additional Cl atom in a-Mo<sub>2</sub>C, in one cell, at the highest saddle of the easiest endless path, with nearby atoms Mo 2.22, Mo 2.29, Mo 2.29, Mo 2.48, Mo 2.62 Å away
functional: r2SCAN
remark: a learned potential made the glass
imaginary frequency of Cl with host atoms frozen, lowest of three modes: 154 cm-1
middle of the three Cl normal-mode frequencies in a rigid host: 307 cm-1
highest of the three Cl vibrational frequencies with host atoms fixed: 484 cm-1